{"formula": "CaRh2IrC", "sg": "P4/mmm", "xc": "r2SCAN", "Rh atomic magnetic moment μ(Rh) [μ_B]": 0.08}
{"formula": "AgF6NaRb", "sg": "C2, monoclinic", "xc": "r2SCAN", "Ag atomic magnetic moment μ(Ag) [μ_B]": 0.38}